First-principles data

Q: What does PBE0-D3(BJ)//ωB97X-D3(BJ) give for the gas-phase reaction Hf(CH3O)(MeCp)2(CH3) + HOSiH2OSiH2OH → Hf(OSiH2OSiH2OH)(CH3O)(MeCp)(CH3) + MeCpH (path: direct proton transfer from the second OH; second reactant: a molecular model of a pair of neighbouring silanols; surface modeled: silica; MeCpH: 1-methylcyclopentadiene) (remark: not checked against measurements; part of the path wasn't followed, so the barrier may be higher)?
A: The TS enthalpy at 298 K relative to separated reactants (singlet pathway, step 1 of 2) is 17.3 kJ mol⁻¹.

Task: estimate the PW6B95-D3(BJ)//ωB97X-D3(BJ) result for the gas-phase ligand exchange Ru(Me-amd)2(CO)2 + BCl3 → Ru(Me-amd)Cl(CO)2 + BCl2N(C(CH3)(NCH3))(CH3) (Me-amd: N,N'-dimethylacetamidinate) (remark: not checked against measurements).
Answer: TS enthalpy at 298 K relative to separated reactants (singlet pathway, step 1 of 2) -61.4 kJ mol⁻¹

Task: estimate the ωB97M-V//ωB97X-D3(BJ) result for the gas-phase silylation Rh(EtCp)(cod) + SiH4 → Rh(SiH3)(cod) + EtCpH (EtCpH: 1-ethylcyclopentadiene, cod: 1,5-cyclooctadiene) (remark: not checked against measurements; part of the path wasn't followed, so the barrier may be higher; a lower saddle may exist).
Answer: TS enthalpy at 298 K relative to separated reactants (singlet pathway, step 1 of 2) 127.0 kJ mol⁻¹